Computed values

[r2SCAN meta-GGA] K2CaMgF6 (Fm-3m): ρ_calc = 2.90 g cm⁻³, formation energy ΔEcp relative to the most competing phases = 13 meV atom⁻¹, E_coh = 4.72 eV per atom
[r2SCAN meta-GGA] MgO: ρ_calc = 3.60 g cm⁻³, formation energy ΔEcp relative to the most competing phases = -1570 meV atom⁻¹, E_coh = 5.25 eV per atom; vs measured: density = 3.6 g/cm³ (periclase, cubic), cohesive energy = 1000 kJ/mol (not a direct heat of vaporisation)
[DFT (PBEsol)] Mg2Ru2Al (I4/mmm): ρ_calc = 5.92 g cm⁻³, DOS at the Fermi level = 1.10 per eV per atom
[r2SCAN meta-GGA] ThAuSi (P-6m2): ρ_calc = 11.36 g cm⁻³, formation energy ΔEcp relative to the most competing phases = -27 meV atom⁻¹, E_coh = 5.53 eV per atom, DOS at the Fermi level = 0.764 per eV per atom
[r2SCAN meta-GGA] PaB2 (P6/mmm): ρ_calc = 11.69 g cm⁻³, formation energy ΔEcp relative to the most competing phases = -125 meV atom⁻¹, E_coh = 6.94 eV per atom, DOS at the Fermi level = 0.49 per eV per atom
[r²SCAN+rVV10] ZrTe3 (P2_1/m): ρ_calc = 6.67 g cm⁻³, E_coh = 4.20 eV per atom, DOS at the Fermi level = 0.297 per eV per atom; vs measured: density = 6970 kg/m³
[r2SCAN meta-GGA] LaBe2Al (Cmmm): ρ_calc = 3.71 g cm⁻³, formation energy ΔEcp relative to the most competing phases = 406 meV atom⁻¹, E_coh = 3.67 eV per atom, DOS at the Fermi level = 0.40 per eV per atom
[r²SCAN+rVV10] WB2O6 (Cm): ρ_calc = 4.54 g cm⁻³, E_coh = 6.63 eV per atom
[r2SCAN meta-GGA] LiGaAl (Cmmm): ρ_calc = 3.65 g cm⁻³, E_coh = 2.85 eV per atom, DOS at the Fermi level = 0.26 per eV per atom
[r2SCAN meta-GGA] MgAl2Ge2 (P-3m1): ρ_calc = 3.79 g cm⁻³, formation energy ΔEcp relative to the most competing phases = -26 meV atom⁻¹, E_coh = 3.46 eV per atom, DOS at the Fermi level = 0.09 per eV per atom
[r2SCAN meta-GGA] LiCaAlN2 (P2_1/c): ρ_calc = 2.98 g cm⁻³, formation energy ΔEcp relative to the most competing phases = -24 meV atom⁻¹, E_coh = 4.59 eV per atom
[r²SCAN+D4] Lu2C3Cl2 (P-3m1): ρ_calc = 5.78 g cm⁻³